Calculated properties

Within hybrid DFT (HSE06), Li on Mg's site next to N on O's site in MgO (space group Fm-3m) (charge +1, spin 1/2, about C1 symmetry, nucleus: Mg with 5 O at 2.04 to 2.12 Å and 1 N at 2.32 Å, 2.32 Å from the atom with the most spin, mean of 2 alike) (remark: this charge is never the stable one) is found to have a quadrupole coupling eQVzz/h of ²⁵Mg of 6.40 MHz, a field-gradient asymmetry η of 0.40, a net spin on the atom (in its Voronoi cell) of 0.025 electrons, a net s spin on the atom (in its PAW sphere) of 0.001 electrons, a net p spin on the atom (in its PAW sphere) of 0.004 electrons and a net d spin on the atom (in its PAW sphere) of 0.003 electrons.
The Zn(Al)-Mg(Al) complex in alpha-Al₂O₃ (charge 0, spin 1, about C1 symmetry, nucleus: Mg with 6 O at 1.93 to 2.07 Å, part of the defect, 1.99 Å from the atom with the most spin) was studied in hybrid DFT (HSE06), where its quadrupole coupling eQVzz/h of ²⁵Mg equals -4.59 MHz, its field-gradient asymmetry η equals 0.68, its net spin on the atom (in its Voronoi cell) equals -0.004 electrons, its net s spin on the atom (in its PAW sphere) equals -0.002 electrons and its net p spin on the atom (in its PAW sphere) equals -0.001 electrons.
Within r2SCAN on HSE06 geometries, the V(N)-Mg(B) complex in h-BN (at the measured lattice, charge +1, spin 1/2, about Cs symmetry, nucleus: Mg with 3 N at 1.98 to 2.19 Å, part of the defect, 1.98 Å from the atom with the most spin) is found to have a quadrupole coupling eQVzz/h of ²⁵Mg of -8.04 MHz and a net spin on the atom (in its Voronoi cell) of 0.003 electrons.
Within PBEsol on HSE06 geometries, the Fᵢ-Mg(Si) complex in 4H-SiC (4H polytype, charge 0, spin 1/2, on the quasi-cubic site of Si, about Cs symmetry, nucleus: Mg with 1 F at 1.79 Å, 4 C at 2.02 to 2.29 Å and 3 Si at 2.56 to 2.64 Å, part of the defect, 2.19 Å from the atom with the most spin) is found to have a quadrupole coupling eQVzz/h of ²⁵Mg of -15.6 MHz and a net spin on the atom (in its Voronoi cell) of 0.041 electrons.
Within hybrid DFT (HSE06), the Mg(In)-Al(In) complex in bixbyite In₂O₃ (charge 0, spin 1/2, on the In site with 6 O at a mean 2.18 Å and the In site with 6 O at a mean 2.19 Å, about C1 symmetry, nucleus: Mg with 5 O at 2.01 to 2.28 Å, part of the defect, 2.6 Å from the atom with the most spin) (remark: a lower, rearranged state exists) is found to have a quadrupole coupling eQVzz/h of ²⁵Mg of -8.39 MHz, a field-gradient asymmetry η of 0.69, a net spin on the atom (in its Voronoi cell) of -0.004 electrons, a net s spin on the atom (in its PAW sphere) of -0.002 electrons and a net p spin on the atom (in its PAW sphere) of -0.001 electrons.